* Rh (fcc) sigma-3 (111)[1-10] symmetric tilt grain boundary containing N, one solute per 0.75 nm² of boundary area: DFT (PBEsol) (remark: only its sign in r2SCAN was checked against measurements) solute-induced change in the work of separation per solute atom in the Rice-Wang model, solute staying where cleavage leaves it (negative = embrittling) -0.45 eV
* third transition state in the aqueous cleavage of the Nb-N bond of NbO(OH)2-NHNbO(OH)2 (a cluster model of the oxidised surface of a nitride of Nb) by H3PO4, 3 further explicit waters, etchant at 1 mol/L, a path on which the metal first binds the new group; at this point: Nb-O forms: ωB97M-V/SMD//B3LYP-D4 Wiberg index of the scissile Nb–N bond to the leaving group 0.51, partial charge on the central Nb from IAO population analysis 1.82 e, IAO-derived partial atomic charge on the N being displaced -0.95 e, WBI(Nb–O, forming) 0.08
* GaEt3 adsorbed on hydroxylated wurtzite ZnO(0001), with 5.6 bridging OH per nm², coverage 0.92 per nm², reacted: split into GaC4H10 (on O) and C2H5 (on Zn), 1 Ga-C bond opened: HSE06-D3//r2SCAN+rVV10 (remark: not checked against measurements; the slab has an unscreened polarization field; other products may be lower) E_ads for reactive adsorption from the gas phase (negative if exothermic) -2.44 eV
* heavily Bi-doped 4H-SiC (P6_3mc) with 6.25% substitution on the C sublattice (3.0×10²¹ cm⁻³), periodically repeated neutral dopants, h site coordinated by 4 Si, r2SCAN lattice constants of the pristine host, site symmetry 3m, no SOC: HSE06 on r2SCAN geometries (remark: not checked against measurements; another form is close in energy, and other methods may prefer it; the valence band edge is ill-defined) theoretical mean energy of the second-lowest minority-spin impurity band in the gap (above the valence band edge) 1.48 eV, theoretical bottom of the second-lowest minority-spin impurity band in the gap (above the valence band edge) 0.61 eV, theoretical top of the second-lowest minority-spin impurity band in the gap (above the valence band edge) 2.78 eV, filling of the second-lowest minority-spin impurity band in the gap 89 %, share on Bi of the second-lowest minority-spin impurity band in the gap 27 %, proportion of the second-lowest in-gap impurity band localised on the neighbours of Bi (minority spin) 26 %
* HZO (Pc, monoclinic), S incorporated on the O sublattice, polar orthorhombic phase, Hf and Zr in alternate (001) planes, charge 0, on the O site with 2 Hf at 2.04 to 2.14 Å and 1 Zr at 2.17 Å, atom: O with 2 Hf at 2.07 to 2.14 Å and 2 Zr at 2.20 to 2.29 Å, 4.2 Å from the defect: r2SCAN ΔSCF (remark: such values missed their lab check) ΔE_B(O 1s) relative to the same site in the perfect lattice 0.23 eV, O 1s core-level shift with respect to the site-averaged pristine bulk value 0.44 eV, initial-state O 1s binding-energy shift with respect to the corresponding site in the pristine crystal 0.21 eV, screening contribution to the O 1s binding-energy shift with respect to the corresponding site in the pristine crystal 0.02 eV
* gaseous Co(CO)4, name: tetracarbonylcobalt: ωB97X-D3(BJ) shortest center-to-ligand Co-C distance 1.836 Å, longest centre–ligand distance r_max(Co–C) 1.849 Å, C-Co-C bond angle (min.) 99 degrees, maximum C–Co–C valence angle 118 degrees
* 2H-molybdenum diselenide (P63/mmc, hexagonal), H incorporated on the Se sublattice: hybrid DFT (HSE06) (remark: this charge state isn't settled) shortest H–Mo bond length, q = +1 2.08 Å, displacement of H from the lattice site in charge state +1 0.67 Å, shortest H–Mo bond length, q = 0 2.04 Å, displacement of H from the lattice site in charge state 0 0.74 Å, shortest H–Mo bond length, q = -1 2.00 Å, displacement of H from the lattice site in charge state -1 0.78 Å
* Si2H6 on a suspended single layer of MoS2, associative (non-dissociative) adsorption at 0.72 nm⁻²: r2SCAN+rVV10 vacuum energy level shift on adsorption -0.01 eV